## Cl2ORu [Immm, no. 71]
HSE06 hybrid DFT results
theoretical Eg (monolayer): 2.12 eV

## germanium antimonide [C2/m, no. 12]
r²SCAN+rVV10 results
theoretical Eg (monolayer): 1.44 eV
theoretical Eg,dir (monolayer): 1.52 eV
theoretical single-layer band gap including spin-orbit interaction: 1.31 eV